Simulation summary

In5AlN5As (space group P1), neutral interstitial oxygen atom, 24-atom simulation cell by r²SCAN => density of states within about 0.4 eV of the Fermi level 0.056 states/eV per atom
Sc3Ni2In4 (space group P-6), neutral Ni-on-In antisite (11-fold site), 27-atom cell, from the pure elements by r²SCAN (remark: doubtful) => defect formation energy 0.40 eV
cobalt silicide (Co3Si) (space group I4/mmm), (100) slab, 7.1-Å-thick slab by r²SCAN (remark: doubtful: it includes the strain energy of another functional's geometry) => surface energy 2.17 J/m²
intermetallic LaSc3Al8 (space group Cm), neutral scandium vacancy defect (next to 12 Al and 4 Sc), 36-atom simulation cell by PBEsol => density of states within about 0.4 eV of the Fermi level 0.578 states/eV per atom
barium molybdenum oxide (BaMoO4) (space group C2/c), substitutional arsenic impurity at the molybdenum site, 1 out of 4 by PBEsol => substitution energy 5.16 eV
intermetallic NiCuAl2 (space group Cm), neutral aluminum vacancy defect (next to 9 Al and 3 Ni), 36-atom simulation cell by SOGGA => density of states within about 0.4 eV of the Fermi level 0.557 states/eV per atom
intermetallic Hf2FeCo3Ni3 (space group P1) by MACE-MPA-0 (machine-learned potential) => bulk modulus 174 GPa
strontium calcium telluride (SrCa2Te3) (space group Immm), (001) slab, 13.6-Å-thick slab by r²SCAN => electron affinity 2.90 eV